First-principles data

When the (110) surface of CrAl in Imma (6.1 Å film) is calculated with PBEsol+DMFT, the calculated band gap is 0.00 eV.

We ran DFT-HSE06 on MgLa5Sc2 in I4mm and found that its density of states within about 0.4 eV of the Fermi level is 0.967 states/eV per atom.